[r2SCAN] diamond cubic Si [Fd-3m], O on Si's site, net spin 0 μB at charge 0 and 1 μB at charge -1 (remark: it has rearranged away from the named sites; such values missed their lab check): emission linewidth at 0 K for hole capture by the -1 charge state = 0.10 eV
[harmonic transition-state theory on optB88-vdW//rev-vdW-DF2] reaction Ir(cyclo[CCHCHCHCH])* → Ir* + cyclo[CCHCHCHCH]* on Si-terminated IrSi(011) (axes b < a < c) precovered with 15.3 Si per nm², 1.57 nm² cell (remark: the same calculation in rev-vdW-DF2 missed its lab check on clean surfaces' barriers; an adsorbed state may be short-lived; the saddle has no imaginary mode on a rigid slab; the layer is metastable): log10 of the forward rate constant in s⁻¹ at 200 °C = 2.2, log10 of the forward rate constant in s⁻¹ at 300 °C = 4.1, log10 of the forward rate constant in s⁻¹ at 400 °C = 5.5
[HSE06 ΔSCF on r2SCAN geometries] amorphous In-Ga-Zn oxide (In:Ga:Zn = 2:1:3), O atom (of a hydroxyl; neighbours Zn at 2.06 Å (which has 4 O), Zn at 2.07 Å (4 O), In at 2.27 Å (5 O); H at 0.967 Å; 0.97 Å from the defect) at an O vacancy holding two H (charge +2; as one H on metal and a hydroxyl; the missing O was bonded to 3 In and 1 Zn; nearest metals In at 2.1 Å, In at 2.1 Å, Zn at 2.5 Å, In at 2.6 Å and Zn at 3.2 Å) (remark: a learned potential made the glass; without the cell's charged background, about 0.2 eV higher per unit of positive charge): ΔBE(O 1s) relative to the O mean in the defect-free film = 1.91 eV
[HSE06] wurtzite gallium nitride [#186], H_i–S_N, in its lowest form at each charge (remark: the pair may not be bound; not checked against measurements): lowest diagonal component of the elastic dipole tensor in its principal axes, for charge state +2 and a Fermi level at the valence band edge (positive if it swells the crystal) = 18.5 eV, elastic dipole tensor, middle principal component, q = +2, E_F at VBM, positive if the defect expands the lattice = 21.7 eV, largest principal value of the elastic dipole tensor in charge state +2 with the Fermi level at the VBM (positive for lattice expansion) = 24.8 eV
[PBEsol] cobalt (Co) [#225], densely packed, square-faceted A step on the (111) facet, unreconstructed, one layer high, from the vicinal (223) surface with terraces 9.9 Å wide, mean over the Co atoms with 9 neighbours within 2.94 Å: displacement Δz from the ideal bulk site along the outward normal of the vicinal surface = -0.05 Å, average bond length change relative to bulk = -0.9 %, centre of the occupied d band (ε_d − E_F) = -2.08 eV, site-resolved magnetic moment = 1.70 μB
[B3LYP-D4/C-PCM] intermediate IM2 in the attack of H3PO4 on SiF3-OSiH3 (a molecular model of SiO2) leading to Si–O cleavage in water, 1 further explicit water, etchant at 1 mol/L, associative path; at this point: adduct: Si–O distance to the leaving group = 1.739 Å
[harmonic transition-state theory on rev-vdW-DF2] Ni(iPr-amd)2* → Ni(CH3CH(CH3)NC(CH3)NC(CH3)CH3)(iPr-amd)* + H* on the mixed Al/Ni-terminated NiAl(110) surface bearing 7.3 CH3 per nm², 1.64 nm² cell, iPr-amd: N,N'-diisopropylacetamidinate (remark: this method missed its lab check on clean surfaces' barriers; may be too fast, as any rise to the separated fragments isn't counted): log10 of the forward rate constant in s⁻¹ at 200 °C = -0.1, log10 of the forward rate constant in s⁻¹ at 300 °C = 2.1, log10 of the forward rate constant in s⁻¹ at 400 °C = 3.6, log10 of the reactive sticking coefficient at 300 °C, neglecting site blocking by the layer = -8.3
[r2SCAN+rVV10] SiBCN glass (H atomic fraction 8%, model stoichiometry Si28B24N54C8H10), reaction B-N + CH3OH → B-OCH3 + H-N of one molecule with one B-N bond, at one 1.44 Å bond picked as typical, with the attacked B bonded to 2 N and 1 C, and the leaving N to 2 B and 1 Si at angles of 117° and 121° to the bond (remark: the glass is a bond-switching model; this glass's gap and easiest reactions may be those of defects; the attacked bond doesn't fully break; counted from a lower form of the glass): change in zero-point energy from the isolated gas molecule and empty glass to the transition state = -0.04 eV, ΔZPE of reaction (vs. free molecule + bare glass) = 0.08 eV
[r2SCAN+rVV10 on rescaled r2SCAN geometries] rhodium aluminide (RhAl) [#221], S at a vacancy trap on the Al sublattice, S next to 8 Rh and 5 Al, including the vacancy's formation, S taken from H2S with release of H2, removed Al referred to the pure element (remark: not checked against measurements): heat of solution without zero-point correction = 4.36 eV, solution energy including r2SCAN zero-point energy = 4.26 eV
[HSE06-D3(BJ)//r2SCAN+rVV10 with a ωB97M-V cluster correction] α-cristobalite SiO2(101) with 4.9 single silanols per nm², reaction La-O-H* + InMe3 → La-O-InMe2* + CH4 (next cycle's ligand exchange; following O-H* + LaCp3 → O-La(C5H5)2* + CpH and then O-La(C5H5)2* + H2O → O-La(C5H5)(OH)* + CpH and then O-La(C5H5)(OH)* + H2O → O-La(OH)2* + CpH; the grafted La is bonded to two O and two OH of the surface), 1.63 nm² cell (remark: not checked against measurements; the reference surface relaxed to a lower form; the starting fragment isn't quite the equation's): reactant adsorption energy (negative if bound) = -1.28 eV, E_rxn (non-interacting reactants to non-interacting products) = -1.82 eV, ΔE (separated reactants → adsorbed products, before desorption) = -1.94 eV, desorption energy of the gas-phase product = 0.12 eV
[HSE06 ΔSCF on r2SCAN+rVV10 geometries] OH/H-terminated Ge(100)-(2×1) (one of each per dimer, all OH on the same side of the dimer row), C atom (in C9H24HfN3; bonded to 3 H and N; one of 3 alike) of the adsorbed product of the step O-H* + Hf(NEtMe)4 → O-Hf(NEtMe)3* + HNEtMe, coverage 0.78 per nm² (remark: not checked against measurements; the product may have lower forms): carbon 1s core-electron binding-energy shift relative to C bonded to 3 H and N in gaseous Hf(NEtMe)4, averaged over 4 such atoms = -0.34 eV
[LC-ωPBE-D3(BJ)/SMD//B3LYP-D4] aqueous etching of the Hf–O linkage of the cluster Hf(OH)3-OAl(OH)2(H2O), a model of doped or mixed HfO2, by H3PO4, 3 further explicit waters, etchant at 1 mol/L, a path on which the metal first binds the new group (remark: this method missed its lab check; the change with temperature is unreliable; the metal has fewer neighbors than in many solids, so may react far more easily than its film; the metal may hold too few waters; ωB97M-V's barriers on metals are below measured ones; forms with a further bridge, which can be much lower, were left out): log10 of the per-bond transition state theory rate in s⁻¹ at 80 °C in 1 M etchant = 6.6, log10 of the per-bond transition state theory rate in s⁻¹ at 160 °C in 1 M etchant = 7.7
[harmonic transition-state theory on r2SCAN+rVV10//rev-vdW-DF2] the reaction Ni(CH2CHCH2)(Cp)* → Ni(Cp)* + CH2CHCH2* on Ni/Si-terminated NiSi(111) precovered with 7.8 Ni per nm², 1.16 nm² cell (remark: the same calculation in rev-vdW-DF2 missed its lab check on clean surfaces' barriers; an adsorbed state may be short-lived; the barrier may be far too high, as the top wasn't joined to the reactant; a lower path, on which other bonds change too, may exist; no saddle, as the path falls straight to the products; may be too fast, as any rise to the separated fragments isn't counted): log10 of the forward rate constant in s⁻¹ at 200 °C = 7.0, log10 of the forward rate constant in s⁻¹ at 300 °C = 8.0, log10 of the forward rate constant in s⁻¹ at 400 °C = 8.7
[r2SCAN] Ga segregant at the Σ3 (112)[1-10] STGB in bcc Mo, most stable site, one solute atom per 0.73 nm²: nearest Mo neighbor distance of the Ga solute = 2.69 Å, Bader charge on the Ga solute atom = -0.26 e, gallium solute atomic volume from Voronoi analysis = 16.0 Å^3
[r2SCAN molecular dynamics] fluorinated monoclinic HfO2(-111), with 18.3 F per nm², one impact of a neutral 50 eV Ar atom, incident along the normal, on a line that passes 1.88 Å from F 1.8 Å above the top and 1.18 Å from F 1.2 Å above the top, slab at 0 K, depths below the host's highest atom, negative above it (remark: one trajectory, not a mean): projectile depth at 30.8 fs = -0.52 Å, projectile depth at 151.4 fs = 0.81 Å, projectile depth at 271.1 fs = -1.42 Å, projectile depth at 325.1 fs = -2.82 Å, projectile depth at 397.1 fs = -4.80 Å
[harmonic transition-state theory on r2SCAN+rVV10//rev-vdW-DF2] adsorbed CHCHCC splitting into adsorbed C2H2 and C2 on the η2-CuAl(001) slab (Al/Cu-terminated, axes b < c < a) (remark: the same calculation in rev-vdW-DF2 missed its lab check on barriers): log10 of the forward rate constant in s⁻¹ at 200 °C = 1.8, log10 of the forward rate constant in s⁻¹ at 300 °C = 3.6, log10 of the forward rate constant in s⁻¹ at 400 °C = 4.9, 300 °C reverse rate constant per site at unit coverages, log10(k/s⁻¹) = 6.1